{"formula": "gittinsite (CaZrSi2O7)", "case": "Al dopant on a Si site (AlSi), 1 in 6", "xc": "PBEsol", "substitution energy [eV]": 2.65}
{"formula": "HfPtAl", "sg": "P-62c", "case": "Sc dopant on a Hf site (ScHf), 1 in 12", "xc": "HSE06", "substitution energy [eV]": -0.23}
{"formula": "SrLaGa2", "sg": "P-1", "case": "Cd dopant on a Ga site (CdGa) (8-fold site), 1 in 16", "xc": "AM05", "remark": "doubtful: it includes the strain energy of another functional's geometry", "substitution energy [eV]": 0.71}
{"formula": "Ti2Nb4CN5", "sg": "P1", "case": "B dopant on a N site (BN) (site 1 of 5), 1 in 15", "xc": "PBEsol", "substitution energy [eV]": 1.79}
{"formula": "LaNi2Ga", "sg": "R-3m", "case": "Co dopant on a Ni site (CoNi), 1 in 16", "xc": "HSE06", "substitution energy [eV]": 1.10}
{"formula": "V3Te2", "sg": "I4/mmm", "case": "S substituting for Te, 1 in 10", "xc": "r²SCAN", "remark": "doubtful: it includes the strain energy of another functional's geometry", "substitution energy [eV]": -1.34}
{"formula": "TiSn2PtSe8", "sg": "P3m1", "case": "Ta dopant on a Sn site (TaSn) (site 1 of 2), 1 in 6", "xc": "PBEsol", "remark": "doubtful: it includes the strain energy of another functional's geometry", "substitution energy [eV]": -1.36}
{"formula": "SrPd2SnAs", "sg": "Cmme", "case": "Pb substituting for As, 1 in 6", "xc": "PET-OMAD-S (machine-learned potential)", "substitution energy [eV]": 0.79}
{"formula": "Sc2AgGa2", "sg": "C2/m", "case": "Ti dopant on a Sc site (TiSc) (next to 4 Ag and 6 Ga), 1 in 12", "xc": "HSE06", "substitution energy [eV]": 1.08}
{"formula": "La2W2O9", "sg": "P-1", "case": "Y substituting for W (6-fold site), 1 in 4", "xc": "r²SCAN", "substitution energy [eV]": 4.34}
{"formula": "RhNiP", "sg": "P31m", "case": "Se dopant on a P site (SeP) (3-fold site), 1 in 9", "xc": "r²SCAN+SOC", "remark": "doubtful: it includes the strain energy of another functional's geometry", "substitution energy [eV]": 1.48}
{"formula": "ZrMn6GaGe5", "sg": "P-6m2", "case": "Si dopant on a Ge site (SiGe) (site 4 of 4), 1 in 15", "xc": "r²SCAN+rVV10", "substitution energy [eV]": -0.10}